Calculated properties

Formula; Symmetry; Case; Method; Remark; Result; measured
tetragonal pentamolybdenum trisilicide (Mo₅Si₃); I4/mcm; point defect V_Si, 8-fold site with m.2m symmetry; PBEsol + dilute-defect thermodynamics; the same calculation in r2SCAN missed its lab check on diffusion in compounds; "effective (Arrhenius) formation energy at 300 °C (stoichiometric crystal) 2.35 eV; effective (Arrhenius) formation energy at 300 °C (0.2 at.% excess Mo) 1.52 eV; effective (Arrhenius) formation energy at 300 °C (0.2 at.% excess Si) 3.21 eV"; -
a shorted capacitor of polar (Pca21) HfO2 (001) between Ta-ended TaN(111) electrodes; -; 8 cation planes thick, rock-salt TaN strained to fit the film, abrupt single-domain model, polarization counted from cubic fluorite; r2SCAN+rVV10; "the same calculation in HSE06 missed its lab check; an electrode reconstructed"; "electron barrier (interface that the polarization points away from) 1.27 eV; electron barrier (interface that the polarization points toward) 1.94 eV; hole barrier (interface that the polarization points away from) 3.73 eV; hole barrier (interface that the polarization points toward) 3.06 eV"; -
Si nitride Si-N bond cleavage by OH⁻ (SiF₃-NH₂ cluster, aqueous phase); -; 3 additional explicit H₂O, etchant at 1 mol L⁻¹, associative reaction path; ωB97M-V/SMD//B3LYP-D4; this method missed its lab check; "electronic energy of the reactant complex relative to the separated reactants -26.5 kJ/mol; electronic energy of the first transition state relative to the separated reactants (Si-O forms) -23.9 kJ/mol; electronic energy of the first intermediate relative to the separated reactants (adduct) -56.3 kJ/mol; electronic energy of the second transition state relative to the separated reactants (2 H transfers) -55.5 kJ/mol; electronic energy of the second intermediate relative to the separated reactants (adduct) -150.7 kJ/mol; electronic energy of the third transition state relative to the separated reactants (H transfer) -99.7 kJ/mol"; -
monoclinic ZrO2; P21/c; interstitial Cr; r2SCAN meta-GGA; -; "distance from the Cr atom to its nearest neighbour, O (charge +5) 1.73 Å; distance from the Cr atom to its nearest neighbour, O (charge +4) 1.80 Å; distance from the Cr atom to its nearest neighbour, O (charge +2) 1.92 Å; distance from the Cr atom to its nearest neighbour, O (charge +1) 1.96 Å; distance from the Cr atom to its nearest neighbour, O (charge 0) 2.00 Å"; -
InGaZnO₄ in a low-density amorphous state at 4.75 g/cm³; -; "O atom (bonded to 2 In and 1 Ga; 2.50 Å from the defect) at an O vacancy (charge 0; the missing O was bonded to 2 In and 1 Ga; nearest metals Ga at 1.6 Å, In at 1.8 Å, In at 2.4 Å, Ga at 3.4 Å and In at 3.6 Å)"; r2SCAN meta-GGA; "such values missed their lab check; a learned potential made the glass"; "quadrupole coupling C_Q of ¹⁷O 5.59 MHz; field-gradient asymmetry η 0.25"; -
Σ37 (610)[001] symmetric tilt grain boundary in rock-salt MgO; -; -; r2SCAN meta-GGA; not checked against measurements; "grain boundary energy 1.642 J/m²; excess volume per area 1.15 Å"; -
vacancy-compensated Sc-doped Pca2₁ Hf₀.₅Zr₀.₅O₂, Sc on 6.25% of cation sites and vacancies on 1.56% of O sites; -; (111) epitaxial film, biaxial strain of 0%, alloy modelled by one Hf₁₅Zr₁₅Sc₂O₆₃ SQS, spatially uniform switching via a tetragonal structure; DFT (PBEsol); not checked against measurements; "switching barrier 46.2 meV per formula unit; energy of the reversed state relative to the start, with the dopants left in place 5.7 meV per formula unit; spontaneous polarization (half the charge switched along c) 50.7 μC/cm²"; -
amorphous Si₃N₄ with 4.3 NH₂ and 4.3 NH per 100 Å² of surface; -; "reaction [C5H7O2]* + Mo(C6H6)2 → [C5H7O2]Mo(C6H6)* + C6H6 at a full inhibitor layer of acetylacetone (enol) (bound by Hacac + NH2* → C5H7O2* + NH3; 3.4 per nm²), 1.16 nm² surface unit cell, gas-phase pressure of 10 Pa"; transition-state theory on optB88-vdW//r2SCAN+rVV10; "not checked against measurements; its edge-sharing tetrahedra may be unusually reactive; one patch of a glass that a learned potential made; the slab has a lower form; with estimated vibrations"; "Arrhenius activation energy of desorption of the gaseous product (250 °C) 0.54 eV; log10 of the rate constant of desorption of the gaseous product in s⁻¹ (250 °C) 11.2"; -
the gas-phase dissociative ionization e⁻ + SnMe(NH2)2 → Sn(NH2)2 + CH3⁺ + 2 e⁻; -; -; CCSD(T)//ωB97X-D3(BJ); not checked against measurements; thermochemical threshold energy at 0 K 10.62 eV; -
P21/c monoclinic phase of HfO₂ with Ti dopants occupying 6.25% of cation sites; -; coherent with the (001) plane of the polar phase at -1% biaxial strain, in its own most stable orientation, one SQS supercell (Hf₃₀Ti₂O₆₄); DFT-LDA; not checked against measurements; "shortest edge of the pseudocubic cell 4.908 Å; middle edge of the pseudocubic cell 5.118 Å; longest edge of the pseudocubic cell 5.232 Å"; -
a 6-atom Cu cluster on monolayer 1T-HfS2; -; lowest heaped or upright form; r2SCAN+rVV10; -; "shortest Cu-Cu distance within the cluster 2.32 Å; shortest distance to a surface S atom 2.23 Å; net Bader charge on the cluster 1.23 e; net Hirshfeld spin moment on the cluster 0.0 μB; adhesion energy against the free cluster frozen in this shape (positive if bound) 4.97 eV"; -
amorphous In-Ga oxide (In:Ga = 1:2); -; "Ga atom (with a share of the trapped electrons; neighbours O at 1.90, 1.92 and 1.94 Å; nearest metal Ga at 2.42 Å; 1.83 Å from the defect) at an O vacancy (charge 0; the missing O was bonded to 4 Ga; nearest metals Ga at 1.8 Å, Ga at 2.1 Å, Ga at 2.3 Å, Ga at 2.3 Å and Ga at 3.2 Å)"; LAK on r2SCAN geometries; "such values missed their lab check; a learned potential made the glass"; "quadrupole coupling C_Q of ⁷¹Ga -28.6 MHz; field-gradient asymmetry η 0.23"; -
C in place of one N atom 4.3 Å below the TiN(100) surface; -; -; rev-vdW-DF2; -; "height of C above the clean surface's top atoms -4.28 Å; displacement of C from the lattice site 0.02 Å; distance from C to the nearest Ti 2.08 Å; Bader charge of C -1.78 e; largest displacement of a host atom 0.02 Å"; -
cubic carbon (C); Fd-3m; N_C-N_C complex, charge 0, atom: N with 3 C at 1.44 to 1.45 Å, part of the defect; PBEsol ΔSCF on r2SCAN geometries; such values missed their lab check; core-level N 1s binding-energy shift (relative to N on C's site at charge +1) -4.17 eV; -
reaction Ru(tmm)(CO)3* → Ru(CH2C(CH)CH2)(CO)3* + H* on Ru(0001); -; tmm: trimethylenemethane; RPBE//rev-vdW-DF2; "this method puts whole depositions too far uphill; a ligand is bound by another atom than usual"; reaction energy (each species adsorbed separately) -0.58 eV; -
acetylacetone (enol) adsorbed on Ir(111), with a quarter layer of O in fcc hollows (2×2); -; non-dissociative adsorption, θ = 0.98 nm⁻²; r2SCAN+rVV10; a bond of the surface opens; "shortest bond from adsorbate C to surface Ir 2.16 Å; shortest bond from adsorbate O to surface Ir 2.13 Å; shortest bond from adsorbate C to surface O 1.35 Å; largest change in C-O bond length on adsorption 0.202 Å; largest change in C-C bond length on adsorption 0.162 Å; largest change in O-H bond length on adsorption -0.023 Å"; -
isolated AlN(10-10) slab of 6 cation planes built from the P6_3mc wurtzite phase; -; -2% in-plane biaxial strain, unpassivated; r2SCAN+rVV10; not checked against measurements; "effective coordination number in cation layer 1 (counted from the surface, mean of both faces) 3.4; effective coordination number in cation layer 2 (counted from the surface, mean of both faces) 4.0; effective coordination number in cation layer 3 (counted from the surface, mean of both faces) 4.0"; -
cubic molybdenum (Mo); Im-3m; atomic nitrogen adsorbed on the (110) surface, (5 4 -1) vicinal without reconstruction, 11.5 Å wide terraces separated by steps running along [1-11], step-bound N with bonds to 2 edge Mo and 1 terrace Mo, N–N spacing 8.1 Å along the step; DFT (PBEsol); not checked against measurements; energy relative to its best terrace site 0.12 eV; -
quartz (silicon(IV) oxide); P3₂21; Ge_Si-Naᵢ complex, charge +1, atom: O with 1 Si at 1.64 Å, 1 Ge at 1.76 Å and 1 Na at 2.39 Å, 1.8 Å from the defect; PBEsol ΔSCF on r2SCAN geometries; such values missed their lab check; core-level O 1s binding-energy shift (relative to the perfect crystal) 0.99 eV; -
CoSi; P213; free-standing 1.75 nm thick (100) film, 32 atomic layers, both faces Co/Si-terminated and cut 0.87 Å above the next Co/Si layer, 300 K, current along the less conductive in-plane <100> axis; PBEsol on rescaled r2SCAN geometries; "not checked against measurements; functionals differ widely on its moments"; "ballistic conductance per width 4.47 G₀/nm; ballistic conductance per cross-sectional area 0.197 ×10¹⁵ S/m²; ratio to the bulk's ballistic conductance per area 2.61; ratio to the bulk's conductivity (at the same constant relaxation time) 2.17"; -
H interstitial in amorphous In-Ga-Zn-O (In:Ga:Zn = 2:2:1); -; -; HSE06 (relaxed in HSE06); "a learned potential made the glass; not checked against measurements; leaves out levels buried in the valence band; some of its traps are shallow in r2SCAN, and may ionise in a larger cell"; standard deviation over sites of the filled Kohn-Sham defect level (charge -1, as a hydroxyl beside two trapped electrons) 0.28 eV; -
cubic gallium monophosphide; -; V_Ga-V_P complex, charge +2, spin 1, about Cs symmetry, nucleus: Ga with 4 P at 2.35 to 2.37 Å, 2.35 Å from the atom with the most spin; PBEsol on HSE06 geometries; -; net spin on the atom (in its Voronoi cell) 0.010 electrons; -
isolated neutral Cr–Se atom pair; -; lowest electronic state found, head-on collision, vs. center-of-mass energy; scalar-relativistic LDA; not checked against measurements; "distance of closest approach (at 1000 eV) 0.546 Å; distance of closest approach (at 3000 eV) 0.3836 Å"; -
single Ar atom on freestanding 1L h-BN with one V_B defect; -; -; transition-state theory on HSE06-D3(BJ) on r2SCAN+rVV10 geometries; "not checked against measurements; rough, by a factor of ten or more; no tunnelling"; "log10 of the rate of crossing the barrier through the sheet in s⁻¹ (per opening, from the gas at 1 bar, 25 °C) -87.1; log10 of the rate of crossing the barrier through the sheet in s⁻¹ (per opening, from the gas at 1 bar, 400 °C) -35.4"; -
atomic H adsorbed on bare W(110); -; coverage 0.88 per nm²; rev-vdW-DF2; the same calculation in r2SCAN+rVV10 missed its lab check; "adsorption energy (negative if bound) -3.16 eV; adsorption energy (against half a free H2 molecule) -0.73 eV"; -
gaseous Mn(OH)2⁻; -; anion of: dihydroxomanganese; ωB97M-V//ωB97X-D3(BJ); -; ground-state spin multiplicity 5; -
alpha-elemental boron; -; -; r2SCAN+rVV10//rev-vdW-DF2; on a k-mesh that can miss the band edges; theoretical band gap 1.53 eV; B (phase not stated): band gap = 1.55 eV (298 K)
an isolated pair of neutral He and Tl atoms; -; lowest electronic state found, head-on collision, by centre-of-mass energy; scalar-relativistic CCSD(T); not checked against measurements; "distance of closest approach (at 300 eV) 0.4907 Å; distance of closest approach (at 1000 eV) 0.3106 Å; distance of closest approach (at 3000 eV) 0.1883 Å"; -
gas-phase reaction H2O + Si(OH)3(Si(OH)3) → SiH(OH)3 + Si(OH)4; -; "second reactant: a molecular model of an oxygen vacancy, which is an Si-Si bond; surface modeled: silica"; transition-state theory with Eckart tunneling on ωB97M-V//ωB97X-D3(BJ); not checked against measurements; "log10 of the reaction probability per collision (100 °C, high-pressure limit) -21.9; log10 of the reaction probability per collision (200 °C, high-pressure limit) -18.4; log10 of the reaction probability per collision (300 °C, high-pressure limit) -16.1; log10 of the reaction probability per collision (400 °C, high-pressure limit) -14.4"; -
an isolated pair of neutral Li and Zr atoms; -; lowest electronic state found; scalar-relativistic r2SCAN; -; "energy of the next electron configuration found above the lowest (0.6 Å apart) 0.52 eV; energy of the next electron configuration found above the lowest (0.7 Å apart) 0.10 eV; energy of the next electron configuration found above the lowest (0.8 Å apart) 0.16 eV; energy of the next electron configuration found above the lowest (0.9 Å apart) 0.28 eV; energy of the next electron configuration found above the lowest (1 Å apart) 0.34 eV; energy of the next electron configuration found above the lowest (1.1 Å apart) 0.39 eV"; -
an adlayer of atomic P on Si-terminated hexagonal MoSi2(10-11); -; 1.07 nm² cell; r2SCAN+rVV10//rev-vdW-DF2; not checked against measurements; "mean formation energy per adsorbate (0.9 per nm², against PH3(g) and H2(g)) -1.35 eV; mean formation energy per adsorbate (3.7 per nm², against PH3(g) and H2(g)) -1.18 eV; mean formation energy per adsorbate (5.6 per nm², against PH3(g) and H2(g)) -1.00 eV"; -
gaseous InMeBr2⁺; -; doublet, cation of: dibromo(methyl)indium; ωB97X-D3(BJ); -; "In-C distance 2.095 Å; In-Br distance (center to ligand) 2.506 Å; Br-In-Br angle 71 degrees; smallest Br-In-C angle 144 degrees; largest Br-In-C angle 145 degrees"; -